ωB97M-V//ωB97X-D3(BJ) predicts that gaseous LuI (name: lutetium monoiodide) (remark: more diffuse functions might bind the anion more) has a Lu 5d share of the extra electron's orbital in the relaxed anion of 28 %, a share of the extra electron's orbital in the relaxed anion that lies outside the free atoms' occupied shells of 70 % and a root-mean-square radius of the extra electron's orbital in the relaxed anion of 3.5 Å.